Within MS-PBEl, Sn incorporated on the Al sublattice (3-fold site) in Al3YC3 (#194) (1-in-18 replacement) (remark: doubtful: it includes the strain energy of another functional's geometry) is found to have an energy of substitution of 2.83 eV.
Within MACE-MPA-0 (machine-learned potential), moganite (SiO2) is found to have a heat of formation of -2.97 eV/atom. Experiment gives SiO2 (alpha, P3121) a formation enthalpy of -910.94 kJ/mol (298 K).
Ru substituting for Ir in Ti4MnIr (P4/mmm) (1 in 4) was studied in DFT-PBEsol, where its DOS near EF (about ±0.4 eV) equals 1.224 states/eV per atom and its largest local magnetic moment (spin contribution) equals 0.000 μB.
Within optB88-vdW, Ta2ZrMgO8 (#3) is found to have a theoretical largest gap near EF of 3.828 eV and a theoretical energy of the lowest unoccupied state relative to the highest occupied state of 3.828 eV.
Pt incorporated on the Pd sublattice in Pd2MgCaSi2 (#164) (1-in-18 replacement) was studied in DFT-r2SCAN, where its DOS near EF (about ±0.4 eV) equals 0.382 states/eV per atom.
Within DFT-PBEsol, Ga2ZnCoSc4 (#166) is found to have a DOS near EF (about ±0.4 eV) of 0.566 states/eV per atom, a spin polarization near the Fermi level of 4.29 % and a largest local magnetic moment (spin contribution) of 0.933 μB.
Sn2InAu (#160) was studied in DFT-PBEsol, where its DOS near EF (about ±0.2 eV) equals 0.429 states/eV per atom and its ⟨vF⟩ equals 9.497 10⁵ m/s.
L1₂-ordered AgPt3 was studied in SOGGA (remark: doubtful), where its ⟨vF⟩ equals 3.908 10⁵ m/s.
Within HISS, Hg5ZnSeTe5 (P1) is found to have a theoretical largest gap near EF of 0.401 eV and a theoretical energy of the lowest unoccupied state relative to the highest occupied state of 0.401 eV.
TiHfGe2O8 (#8) was studied in DD-PBE0, where its theoretical largest gap near EF equals 5.186 eV and its theoretical energy of the lowest unoccupied state relative to the highest occupied state equals 5.186 eV.
The (010) surface of Lu2S2Te (Immm) (13.1 Å film) was studied in HISS, where its electron affinity equals 3.15 eV.
A neutral K vacancy in KHfO3 (C2/m) (40-atom cell) was studied in HISS, where its theoretical largest gap near EF equals 4.886 eV, its theoretical energy of the lowest unoccupied state relative to the highest occupied state equals 0.127 eV, its total spin moment per cell equals 1 μB and its largest local magnetic moment (spin contribution) equals 0.202 μB.